First-principles data

Calculations on the (110) surface of Pd2ZnIn [Fm-3m] (11.1 Å film) with DFT-PBEsol yield a workfunction of 4.65 eV.
Calculations on a sheet of Hf$_{2}$TiSe$_{4}$Te$_{2}$ with optB88-vdW (remark: doubtful) yield a workfunction of 5.27 eV.